Computed values

Formula & Space group & Case & Functional & Electron affinity [eV] \\
\hline
Ba$_{2}$SiTe$_{2}$Se$_{2}$ & P2$_{1}$/m, #11 & (10-1) surface plane, top layer Ba, then Te, from the bulk band edges & HSE06 & 2.16 \\
CsTiBr3 & C2/m & (20-1) surface, ending in half a plane of Br over Ti, from the bulk band edges & r²SCAN+U+rVV10 & 3.48 \\
lead selenide PbSe$_{2}$ & Pa-3, #205 & (100) surface plane, top layer Se, then Pb, from the bulk band edges & HSE06 & 3.37 \\
zinc iridium fluoride ZnIrF$_{6}$ & R-3, #148 & (0001) surface plane, top layer half a plane of Zn, then 3 F, from the bulk band edges & HSE06 & 7.92 \\
Ca2NbN3 & C2/c & (110) surface, ending in Ca over N and Ca, from the bulk band edges & r2SCAN & 0.79 \\
Y$_{2}$Cu(SO$_{4}$)$_{2}$(TeO$_{3}$)$_{2}$ & P-1, #2 & (010) surface plane, top layer O, then O and Te, from the bulk band edges & r2SCAN & 5.14 \\
LaSiO3F & P-62c & (10-12) surface, ending in F over SiO2, from the bulk band edges & HSE06 & 0.80 \\
melilite-type Ba$_{2}$CuGe$_{2}$O$_{7}$ & - & (110) surface plane, top layer GeO, then 2 O, from the bulk band edges & r2SCAN & 4.67 \\
Rb$_{3}$Ta(O$_{2}$)$_{4}$ & I-42m, #121 & (101) surface plane, top layer half a plane of Rb, then O, from the bulk band edges & r2SCAN & 0.16 \\
zinc beryllium selenide ZnBeSe$_{2}$ & Pmc2$_{1}$, #26 & (100) surface plane, top layer ZnSe, then BeSe, from the bulk band edges & HSE06 & 2.55 \\
trigonal GeSb$_{4}$Te$_{7}$ & - & (0001) surface plane, top layer Te, then Sb, Te and Sb, from the bulk band edges & r²SCAN+rVV10 & 4.29 \\
calcium bismuth oxide CaBi$_{2}$O$_{4}$ & C2/c, #15 & (10-1) surface plane, top layer O, then O and Ca$_{2}$Bi$_{2}$, from the bulk band edges & HSE06 & 1.96 \\